DFT results

1. Ruddlesden-Popper Sr3Fe2O6 (101) [No. 139], 7.5 Å film: DFT (r2SCAN) (remark: not the ground state) mean distance to the nearest neighbour 2.071 Å, distance between the film's outermost nuclei 7.245 Å, shortest distance between two atoms 1.843 Å
2. Sr2PtI [No. 11], neutral I vacancy, 32-atom cell: DFT (PBEsol) density of states within about 0.4 eV of the Fermi level 0.444 states/eV per atom
3. CsTlO2 [R-3m], neutral Tl-on-Cs antisite, 28-atom cell, from the pure elements: DFT (PBEsol) formation energy 1.1 eV
4. RhZn2Ga [No. 123], Ag replacing Rh, 1 in 8: hybrid DFT (HSE06) density of states within about 0.4 eV of the Fermi level 0.269 states/eV per atom
5. LaRh2CoGa4 [No. 166], neutral Rh vacancy, 32-atom cell, from the pure elements: DFT (r2SCAN) formation energy 1.8 eV
6. orthorhombic SiSe2 [Ibam], Be substituting for Si, 1 in 12: r2SCAN+D3(BJ) substitution energy 1.8 eV
7. Cu2Al3 [No. 164], Ni replacing Al (11-fold site), 1 in 18: DFT (r2SCAN) (remark: doubtful) substitution energy -0.7 eV
8. BaLaPt8B2 [No. 191], neutral C at an interstitial site, 36-atom cell: MS-B86bl density of states within about 0.4 eV of the Fermi level 0.399 states/eV per atom